Zn4SeS3 (P-43m), Sb on S's site, an ordered alloy by r²SCAN with HSE06 band edges + a polaron self-interaction correction (remark: may be too deep; the host's gap may be too narrow; this method missed its lab check) => transition level above valence band (0/-1) 1.48 eV, transition level below conduction band (0/-1) 1.56 eV
Mo(C₆H₆)(CO)₃* → Mo(cyclo[CCHCHCHCHCH])(CO)₃* + H* on CO-precovered Mo(110) (9.1 CO/nm²), surface cell area 1.75 nm² by harmonic transition-state theory on optB88-vdW//rev-vdW-DF2 (remark: the same calculation in rev-vdW-DF2 missed its lab check on clean surfaces' barriers; the barrier may be too high, as the path starts above the reactants' lowest state; may be too fast, as any rise to the separated fragments isn't counted) => log10 of the forward rate constant in s⁻¹ (200 °C) -16.2, log10 of the forward rate constant in s⁻¹ (300 °C) -10.8, log10 of the forward rate constant in s⁻¹ (400 °C) -7.1
Ta2C (P-3m1), Be migration by the vacancy mechanism, on Ta's site, paired with a vacancy of Ta by r2SCAN (remark: this method missed its lab check) => activation energy of diffusion at a fixed vacancy concentration 2.42 eV
α-cristobalite SiO2(101) with 4.9 single silanols per nm², reaction O-H* + BH3 → O-BH2* + H2 (first ligand exchange), 1.63 nm² cell by r²SCAN+rVV10 => length of the new B-O bond in the product 1.36 Å
the reaction CH2OH* → HCHO* + H* on Ir(100) by harmonic transition-state theory on optB88-vdW//rev-vdW-DF2 (remark: the same calculation in rev-vdW-DF2 missed its lab check on barriers) => log10 of the forward rate constant in s⁻¹ (200 °C) 8.5, log10 of the forward rate constant in s⁻¹ (300 °C) 9.2, log10 of the forward rate constant in s⁻¹ (400 °C) 9.8, log10 of the backward rate constant in s⁻¹ (300 °C, per site at unit coverages) 5.6
the gas-phase protolysis Ru(Me-amd)2(CO)2 + CH3OH → Ru(Me-amd)(CH3O)(CO)2 + HMe-amd, HMe-amd: N,N'-dimethylacetamidine, Me-amd: N,N'-dimethylacetamidinate by transition-state theory with Eckart tunneling on PW6B95-D3(BJ)//ωB97X-D3(BJ) (remark: the same calculation in ωB97M-V missed its lab check on rates) => log10 of the rate constant in cm³ molecule⁻¹ s⁻¹ (100 °C, high-pressure limit) -23.1, log10 of the rate constant in cm³ molecule⁻¹ s⁻¹ (200 °C, high-pressure limit) -19.9, log10 of the rate constant in cm³ molecule⁻¹ s⁻¹ (300 °C, high-pressure limit) -18.7, log10 of the rate constant in cm³ molecule⁻¹ s⁻¹ (400 °C, high-pressure limit) -18.1
zinc-blende ZnSe, Ag interstitial (Agᵢ) by HSE06 (remark: a lower state may be missing; this method missed its lab check) => highest stable charge 1 e, lowest stable charge 0.00 e
hydroxylated α-Al₂O₃(0001) slab carrying 15.3 bridging OH groups per square nanometre, reaction O-AlMe(OiPr)* + O → O-AlMe(OCMe2)* + OH (hydrogen abstraction by a radical; following O-H* + AlMe2(OiPr) → O-AlMe(OiPr)* + CH4; the grafted Al is bonded to one O and one OH of the surface), 1.37 nm² supercell by rev-vdW-DF2//r²SCAN+rVV10 (remark: not checked against measurements; other bonds change too) => reaction energy (from the separated reactants to the separated products) -0.63 eV
H-covered GaN(000-1), reaction NH2(g) + H* → NH3(g) (abstraction by a radical) at a surface N atom, H on three top atoms in four, 1.05 nm² cell by r²SCAN+rVV10 (remark: this method missed its lab check on barriers) => activation barrier (from the adsorbed state) 0.37 eV, transition-state energy (relative to the separated reactants) -0.09 eV, reverse barrier (from the adsorbed products) 0.46 eV, overall barrier (largest rise from any state to a later one, desorption included) 0.46 eV
polar Pca2₁ ZrO₂ with cation-site fractions of 3.12% Ga and 3.12% V, unstressed, one Zr₃₀GaVO₆₄ special quasi-random structure, single-domain, long axis labelled 1, positive 3 along the polarization relative to the fluorite parent phase by r2SCAN (remark: not checked against measurements) => piezoelectric constant d33 -2.0 pm/V, piezoelectric constant d31 -7.8 pm/V, piezoelectric constant d32 -2.8 pm/V, piezoelectric constant d15 -8.5 pm/V, piezoelectric constant d24 11.0 pm/V, piezoelectric constant d33,f of a clamped film (along c) -4.69 pm/V
diamond cubic Si, substitutional Ni atom (Ni_Si), q = -1, 1 unpaired spin, defect density 1e20 cm⁻³, without phonon-carrier scattering by r²SCAN + T-matrix and Boltzmann transport (remark: this method missed its lab check on dopants that give free carriers; leaves out scattering by the defect's spin or reorientation; rough, as its electronic state depends on the k-points; sensitive to a small gap between the defect's levels) => lattice thermal conductivity at 300 K (free paths limited by boundaries to 20 nm) 11.6 W/(m K), lattice thermal conductivity at 300 K (free paths limited by boundaries to 100 nm) 19.7 W/(m K), lattice thermal conductivity at 300 K (free paths limited by boundaries to 1000 nm) 26.3 W/(m K)
amorphous In-Ga-Zn oxide (In:Ga:Zn = 1:4:1), O atom (bonded to 2 Ga and 1 Zn at 1.81 to 2.09 Å), defect-free, quenched sample 5 by r²SCAN with semicore states (remark: such values missed their lab check; a learned potential made the glass) => quadrupole coupling C_Q of ¹⁷O 4.44 MHz
ordered Hf₀.₅Zr₀.₅O₂ (Pc), Ta substitutional on Hf (Ta_Hf), N↑ − N↓ equivalent to 2 μB at q = -1 and 1 μB at q = -2 by r2SCAN (remark: one charge is never the lowest (negative U); this method missed its lab check) => transition level above valence band (-1/-2) 4.44 eV, transition level below conduction band (-1/-2) 0.03 eV
the reaction OH* → H* + O* on Si-terminated Mo3Si(110) precovered with 17.7 O per nm², 1.35 nm² cell by optB88-vdW//rev-vdW-DF2 (remark: the same calculation in rev-vdW-DF2 missed its lab check on clean surfaces' barriers; the layer has a lower arrangement that the search missed; the barrier may be too high, as the path starts above the reactants' lowest state; the surface itself rearranges; counts from the reactant's rearranged layer; the top may be too high, as its layer is in a higher form than the reactant's; may include a further rebuilding of the surface) => energy of the transition state less that on the clean surface, both relative to the gas 0.00 eV
Sn on Ru's site in amorphous Ru46W28N26, mean over sites by r2SCAN (remark: a learned potential made the glass) => Bader charge of Sn 0.56 e, Bader volume of Sn 15.9 Å³, magnetic moment of Sn 0 μB, distance from Sn to its nearest atom 2.43 Å
a shorted capacitor of polar (Pca21) Hf0.5Zr0.5O2 (001) between O-ended RuO2(100) electrodes, 8 cation planes thick, ordered alloy, rutile RuO2 strained to fit the film, abrupt single-domain model, polarization counted from cubic fluorite, with 1 O removed for each outermost cation at its top interface, polarized away from the top interface, at the interface that the polarization points away from by r²SCAN+rVV10 (remark: not checked against measurements; an electrode reconstructed; the film reconstructed here) => distance from the film's outermost cations to the electrode's first plane 1.22 Å, buckling of the electrode's first plane 0.28 Å, Bader charge of the nearer half of the electrode -7.29 e/nm²
gas-phase dissociative electron attachment e⁻ + SeH(hmds) → Se(hmds)⁻ + H, hmds: bis(trimethylsilyl)amido by PBE0-D3(BJ)//ωB97X-D3(BJ) (remark: not checked against measurements) => thermochemical threshold energy at 0 K 0.89 eV
Nb(CH₃)₃Cl₂ on Si-terminated NbSi₂(10-12) with 6.5 preadsorbed CH₃ per nm², surface cell area 1.53 nm² by rev-vdW-DF2 (remark: the surface itself rearranges; may include a further rebuilding of the surface) => net Bader charge on the adsorbate -0.18 e, work function change on adsorption 0.39 eV, highest harmonic wavenumber of the adsorbate 3031 cm-1
a-InZnO (In:Zn = 2:1), O atom (bonded to 4 In; 3.12 Å from the defect) at an O vacancy holding one H (charge +1; as H on metal; the missing O was bonded to 3 In and 1 Zn; nearest metals Zn at 2.0 Å, In at 2.1 Å, In at 2.2 Å, In at 2.8 Å and In at 3.5 Å) by r2SCAN (remark: not checked against measurements; a learned potential made the glass; without the cell's charged background, about 0.2 eV higher per unit of positive charge; with the core hole its sign may differ) => initial-state O 1s binding-energy shift (relative to its element's mean in the defect-free film) 0.26 eV, initial-state O 1s binding-energy shift (relative to the same atom without the defect) -0.04 eV
Si2N2O (Cmc21), Co on Si's site, charge -1, spin 2, about C1 symmetry, nucleus: O with 1 Si at 1.59 Å and 1 Co at 1.79 Å, 1.79 Å from the atom with the most spin by r²SCAN on HSE06 geometries => quadrupole coupling eQVzz/h of ¹⁷O -2.91 MHz, net spin on the atom (in its Voronoi cell) 0.208 electrons
a-GaZnO (Ga:Zn = 5:1), O atom (bonded to 2 Ga and 1 Zn; 2.68 Å from the defect) at an O vacancy holding two H (charge 0; as two H on metals; the missing O was bonded to 3 Ga; nearest metals Ga at 1.7 Å, Ga at 1.9 Å, Ga at 2.3 Å, Ga at 3.3 Å and Ga at 3.4 Å) by HSE06 on r²SCAN geometries (remark: such values missed their lab check; a learned potential made the glass) => quadrupole coupling C_Q of ¹⁷O 5.74 MHz
the reaction AlCl2F* → AlClF* + Cl* on Al-terminated D023-ZrAl3(110) by RPBE//rev-vdW-DF2 (remark: this method puts whole depositions too far uphill) => reaction energy (each species adsorbed separately) -0.02 eV
ZnS (F-43m), P_S at the S core of the 30° Shockley partial dislocation, Burgers vector 1/6⟨112⟩, line along ⟨110⟩, glide plane (111), core structure: glide set, unreconstructed, one defect per 15.2 Å of line by r2SCAN (remark: not checked against measurements; includes the potential of a charged line, which depends on the cell) => transition level above the bulk valence band (+1/-1, at the core) 1.84 eV
Mg-Si co-doped wurtzite AlN with 8.33% Mg and 8.33% Si on the cation sites, (0001) epitaxial film, biaxial strain of +1%, alloy modelled by one Al₄₀Mg₄Si₄N₄₈ SQS, spatially uniform P reversal passing through hexagonal BN-like layers by HSE06 on r²SCAN+rVV10 geometries (remark: not checked against measurements) => switching barrier 344.1 meV per formula unit
dissociation of AlH(CH₃)₂* into AlH(CH₃)* and CH₃* on the Al-terminated RuAl(100) slab precovered by PF₃ at 1.9 per nm², surface cell area 1.07 nm² by harmonic transition-state theory on optB88-vdW//rev-vdW-DF2 (remark: the same calculation in rev-vdW-DF2 missed its lab check on clean surfaces' barriers; it may split as it lands) => log10 of the forward rate constant in s⁻¹ (200 °C) 5.3, log10 of the forward rate constant in s⁻¹ (300 °C) 6.7, log10 of the forward rate constant in s⁻¹ (400 °C) 7.7
Ta(110) with 0.8 Cl per nm² on its terrace, etch step *TaOCl + *Cl → TaOCl2(g) (the Ta is an adatom, and takes Cl from the terrace), 1.23 nm² cell by RPBE//r²SCAN+rVV10 (remark: not checked against measurements; a higher saddle may lie on the way; the open-shell product is less sure) => overall barrier (largest rise from any state to a later one, desorption included) 3.69 eV
bromellite (BeO), vacancy-H pair (V_Be–Hᵢ), charge 0, C1 symmetry, atom: the defect's H, with 1 O as neighbours by r2SCAN (remark: a nearby empty level may soften the modes too much) => single-atom (Einstein) wavenumber (stiffest axis, with all other atoms held) 3266 cm-1, single-atom (Einstein) wavenumber (middle axis, with all other atoms held) 1004 cm-1, single-atom (Einstein) wavenumber (softest axis, with all other atoms held) 814 cm-1
4H-SiC, Os substitutional on Si (Os_Si), 4H polytype, charge +1, spin 1/2, on the quasi-cubic site of Si, about Cs symmetry, nucleus: C with 3 Si at 1.90 Å and 1 Os at 1.97 Å, 1.97 Å from the atom with the most spin by HSE06 => principal ¹³C hyperfine value (smallest in size) -3.26 MHz, principal ¹³C hyperfine value (middle in size) -12.8 MHz, principal ¹³C hyperfine value (largest in size) -14.0 MHz, core-polarization part of the isotropic ¹³C hyperfine coupling -1.48 MHz
Ti₂AlC (P6₃/mmc), N bound to the Ti vacancy, 2 Al and 2 Ti around N, a single Al shifted from its regular site to one normally occupied by Ti, counting the energy to form the vacancy, N₂ gas as the N source, removed Ti placed in a pure Ti reservoir by r2SCAN (remark: not checked against measurements) => solution energy (without zero-point energy) 2.91 eV, solution energy (with zero-point energy) 2.92 eV
InP (F-43m), Te_P at the P core of the 90° Shockley partial dislocation, Burgers vector 1/6⟨112⟩, line along ⟨110⟩, glide plane (111), core structure: glide set, with the double-period reconstruction, one defect per 16.7 Å of line by r2SCAN => distance from Te to its nearest atom (in the bulk, charge +1) 2.86 Å, Löwdin charge of Te (in the bulk, charge +1) 0.07 e
monoclinic HfO₂, Ca-vacancy pair (Ca_Hf–V_O), 3-fold Hf-coordinated O site, mean distance 2.08 Å, total magnetic moment 1 μB for q = -1 and 0 μB for q = -2, metastable configuration for q = -2 by DD-r²SCAN + one-dimensional multiphonon theory with HSE06 coupling (remark: such values missed their lab check badly, and real capture can be far faster) => direct multiphonon capture cross-section at 300 K (electron capture at charge -1) 7.6e-18 cm²
CuAu-type In₀.₅Ga₀.₅As, Au substitutional on Ga (Au_Ga), ordered alloy, ground-state structure in each charge state by DD-r²SCAN (remark: the spin is unsure; not checked against measurements) => transition level above valence band (0/-1) 0.34 eV, pressure coefficient of the transition level's height above the valence band (0/-1) 7 meV/GPa, pressure coefficient of the transition level's depth below the conduction band (0/-1) 92 meV/GPa